Computed values

When Hf3Ru2Ni (space group #123) is calculated with HSE06 hybrid DFT, the B0 is 191 GPa.
We ran PBEsol+D4+SOC on RbK4AgSb2 (space group #166) and found that its B0 is 17 GPa.